formula, space group, system, method, remark, result
Sr5Ag2Zn, Fmmm, "K substituting for Sr (9-fold site), 1 in 20", r²SCAN+SOC, -, D(E) averaged from about 0.4 eV below to about 0.4 eV above E_F 0.719 states/eV per atom
NbGeAs, P4/nmm, -, HSE12s, -, D(E) averaged from about 0.4 eV below to about 0.4 eV above E_F 0.214 states/eV per atom
VTiCSi, Pmm2, "neutral point defect Va_V (12-fold site), 32-site supercell", DFT-PBEsol, "doubtful: the average over energy may be far from the value at the Fermi level itself, and can even change the other way", D(E) averaged from about 0.4 eV below to about 0.4 eV above E_F 0.671 states/eV per atom
Ru2Y2BSi2, C2/m, "point defect C_B, sublattice concentration 1/4", DFT-r2SCAN, -, D(E) averaged from about 0.4 eV below to about 0.4 eV above E_F 0.390 states/eV per atom
SnCu3, P63/mmc, "point defect Ga_Cu, sublattice concentration 1/18", DFT-HSE06, -, D(E) averaged from about 0.4 eV below to about 0.4 eV above E_F 0.199 states/eV per atom
InSc4C2S, P-6m2, "point defect Zn_In, sublattice concentration 1/4", DFT-r2SCAN, -, D(E) averaged from about 0.4 eV below to about 0.4 eV above E_F 0.313 states/eV per atom
Zr8CN7, P4/mmm, "neutral point defect Va_N (site 3 of 4), 32-site supercell", DFT-r2SCAN, -, D(E) averaged from about 0.4 eV below to about 0.4 eV above E_F 0.314 states/eV per atom
AlNi2Pt3, Cmmm, -, DFT-HSE06, -, D(E) averaged from about 0.4 eV below to about 0.4 eV above E_F 0.253 states/eV per atom; spin polarization ratio near the Fermi energy -21.98 %